{"compound": "CoCuO4", "space_group": "I4_1md, #109", "system": "at 8 GPa", "method": "LDA", "magnetic moment [μB per atom]": 0.28}
{"compound": "RbCuCrTe2", "space_group": "I-4m2, #119", "method": "GGA-PBEsol", "magnetic moment [μB per atom]": 0.80}
{"compound": "Ti2CoN2", "space_group": "I4/mmm, #139", "method": "GGA-PBEsol", "remark": "doubtful", "magnetic moment [μB per atom]": 0.12}
{"compound": "V2Sn2S7Se", "space_group": "P3m1, #156", "method": "r²SCAN", "magnetic moment [μB per atom]": 0.17}